First-principles data

Formula & Symmetry & System & Method & Remark & Result \\
\hline
clean α-Al$_2$O$_3$(0001) & - & C atom (bonded to H, 2 C and Mg; C-C 1.40 to 1.45 Å, C-Mg 2.50 Å) of intact adsorbed MgCp2, coverage 0.73 per nm² & HSE06 ΔSCF on r2SCAN+rVV10 geometries & not checked against measurements; partly dissociated, with a bond stretched by over 18% & shift in carbon 1s binding energy from that of carbon bonded to H, 2 C and Mg in gaseous bis(cyclopentadienyl)magnesium -1.17 eV \\
an O vacancy with 2 N in place of 2 O beside it near the interface of amorphous Al2O3 on amorphous InGa3Zn2O8 & - & 0.7 Å into the amorphous Al2O3 from interface 1 & HISS & one site in one model; includes a wider rearrangement of the stack; the same calculation in HSE06 missed its lab check & ε(+4/+3) − E$_{VBM}$, a-InGa$_3$Zn$_2$O$_8$ 1.52 eV \\
Cu(hfac)(vtms) adsorbed on Al-terminated θ-CuAl2(001) precovered with 15.9 Al per nm² & - & 1.83 nm² cell, hfac: hexafluoroacetylacetonate, vtms: vinyltrimethylsilane, SiC5H12 & rev-vdW-DF2 & this method missed its lab check on clean surfaces; the surface itself rearranges; a bond is so stretched that an adsorbate may be little more than its pieces; an adsorbed state may be short-lived; it may split as it lands & chemisorption or physisorption energy (negative if bound) -2.91 eV; change in adsorption energy relative to the clean surface (positive = weaker binding) 0.45 eV \\
amorphous InGaZnO_x (In/Ga/Zn molar ratio 5/1/6) & - & O atom (bonded to 1 In and 3 Zn; 3.99 Å from the defect) at interstitial H (charge -1; as a hydroxyl; nearest metals Zn at 2.5 Å, In at 2.6 Å, In at 2.6 Å, Ga at 2.7 Å and Zn at 2.9 Å) & DFT (r2SCAN) & not checked against measurements; a learned potential made the glass; it may ionize in a larger cell; metals trap two of the electrons, and in HSE06 such forms are almost never as stable as charge +1; without the cell's charged background, about 0.2 eV higher per unit of positive charge; with the core hole its sign may differ & initial-state O 1s core-level binding energy shift relative to the O average in the defect-free film -0.12 eV; ΔE$_B$(O 1s, initial state) with respect to the same site in the defect-free cell 0.11 eV \\
InGaZnO$_4$ in the amorphous phase & - & O atom (bonded to 1 In, 1 Ga and 1 Zn; to 2 In, 1 Ga and 1 Zn without the defect; 2.86 Å from the defect) at interstitial H (charge -1; as H on metal; nearest metals In at 1.9 Å, In at 2.0 Å, Zn at 3.3 Å, Zn at 3.3 Å and Ga at 3.3 Å) & LAK on r2SCAN geometries & such values missed their lab check; a learned potential made the glass; usually not the lowest form at this charge & ¹⁷O quadrupolar coupling constant C_Q 4.52 MHz \\
(110) face of germanium capped with hydrogen atoms & - & reaction SiH2Cl2(g) + H* → SiH2Cl* + HCl(g) (exchange with a surface group; the two bonds swap partners) at a surface Ge atom, 1.36 nm² cell & r2SCAN+rVV10 & - & R(Si-Ge) in the transition-state geometry, new bond 2.73 Å; R(Cl-H) in the transition-state geometry, new bond 1.80 Å; R(Si-Cl) in the transition-state geometry, bond broken 2.73 Å; R(Ge-H) in the transition-state geometry, bond broken 1.88 Å; lower bound on the TS imaginary frequency 716 cm⁻¹ \\
Pbcn Hf$_{0.5}$Zr$_{0.5}$O$_2$ (100) slab in vacuum (6 cation layers) & - & indexed on a 4.9 × 5.7 × 5.2 Å cell, Hf and Zr in alternate planes, at +1.5% biaxial strain, bare & r2SCAN+rVV10 & not checked against measurements; the k-mesh can miss a band edge & ionization energy averaged over both surfaces 7.69 eV; mean of the top- and bottom-surface EAs 3.01 eV; theoretical E$_g$ (counting any surface states) 4.67 eV \\
Ru & Fm$\bar{3}$m & 1/6[11$\bar{2}$](111) slip, under 3% tensile strain along the plane's normal, counting the work against that constant stress & DFT (r2SCAN) & - & Burgers vector magnitude of the slip 1.546 Å \\